Calculated properties

| compound | symmetry | case | functional | remark | result |
|---|---|---|---|---|---|
| β-Si3N4 | P63/m | P on Si's site next to a vacancy of N, on the N site with 3 Si neighbours at a mean 1.74 Å, net spin 0 μB at charge -2 and 1 μB at charge -3 | HISS | a lower electronic state was found; it has rearranged away from the named sites; such values missed their lab check | emission FWHM at 0 K for hole capture in charge state -3 0.44 eV |
| elemental silicon | - | indium-platinum pair (InSi–PtSi), overall spin moment 1 μB when the defect charge is 0, 0 μB when it is -1 | DD-r2SCAN | such values missed their lab check | emission FWHM at 0 K for electron capture in charge state 0 0.10 eV; emission FWHM at 0 K for hole capture in charge state -1 0.09 eV |
| sapphire (aluminum(III) oxide) | - | carbon-hydrogen pair (C_O–H_i), overall spin moment 1 μB when the defect charge is 0, 0 μB when it is -1 | DD-r2SCAN | such values missed their lab check | emission FWHM at 0 K for electron capture in charge state 0 0.81 eV; emission FWHM at 0 K for hole capture in charge state -1 0.73 eV |
| monoclinic hafnium(IV) oxide | P2_1/c | titanium-nitrogen pair (Ti_Hf–N_i), overall spin moment 1 μB when the defect charge is 0, 0 μB when it is -1 | DD-r2SCAN | one charge is never the lowest (negative U); such values missed their lab check | emission FWHM at 0 K for electron capture in charge state 0 0.58 eV |
| 4H-carborundum | P6_3mc | magnesium-fluorine pair (Mg_Si–F_i), Si_k site, net magnetic moment 2 μB when the charge is +1 and 1 μB when it is 0 | HISS | the spin is unsure; such values missed their lab check | emission FWHM at 0 K for electron capture in charge state +1 0.37 eV |
| wurtzite AlN | P63mc | Ti on Al's site, net spin 1 μB at charge 0 and 2 μB at charge -1 | HSE | such values missed their lab check | emission FWHM at 0 K for hole capture in charge state -1 0.57 eV |
| α-quartz SiO2 | P3221 | C on O's site next to interstitial K, net spin 1 μB at charge 0 and 0 μB at charge -1 | r²SCAN | such values missed their lab check | emission FWHM at 0 K for electron capture in charge state 0 0.68 eV; emission FWHM at 0 K for hole capture in charge state -1 0.67 eV |
| gallium mononitride | - | manganese-tin pair (MnGa–SnGa), overall spin moment 4 μB when the defect charge is +1, 5 μB when it is 0 | r²SCAN | such values missed their lab check | emission FWHM at 0 K for electron capture in charge state +1 0.45 eV |
| cubic yttrium sesquioxide | - | germanium atom occupying an yttrium lattice site (GeY), Y site with 6 O ligands, mean bond length 2.28 Å, net spin moment 1 μB when the charge is 0 and 0 μB when it is -1 | r²SCAN | one charge is never the lowest (negative U); one vibration describes it poorly; the host also self-traps holes; such values missed their lab check | emission FWHM at 0 K for hole capture in charge state -1 0.38 eV |